{"compound": "monoclinic hafnium oxide", "system": "Ag_Hf, total magnetic moment 1 μB for q = 0 and 0 μB for q = -1", "method": "DFT-r2SCAN", "remark": "one charge is never the lowest (negative U); such values missed their lab check", "effective phonon energy ħΩ in charge state 0, along the 0/-1 configuration coordinate [meV]": 26, "Franck–Condon energy EFC in final charge state -1, from the ground-state geometry of initial charge state 0 [eV]": 1.25, "Huang-Rhys parameter for charge state -1, from the relaxed geometry of charge state 0": 36, "effective phonon energy ħΩ in charge state -1, along the 0/-1 configuration coordinate [meV]": 29, "luminescence band width at 0 K for capture of an electron by the defect with charge 0 [eV]": 0.54}
{"compound": "wurtzite GaN", "space_group": "P63mc", "system": "Li on Ga's site next to interstitial H, net spin 2 μB at charge +1 and 1 μB at charge 0", "method": "DD-r²SCAN", "remark": "such values missed their lab check", "effective phonon energy ħΩ in charge state +1, along the +1/0 configuration coordinate [meV]": 34, "Franck–Condon energy EFC in final charge state 0, from the ground-state geometry of initial charge state +1 [eV]": 0.72, "Huang-Rhys parameter for charge state 0, from the relaxed geometry of charge state +1": 17, "effective phonon energy ħΩ in charge state 0, along the +1/0 configuration coordinate [meV]": 37, "luminescence band width at 0 K for capture of an electron by the defect with charge +1 [eV]": 0.41}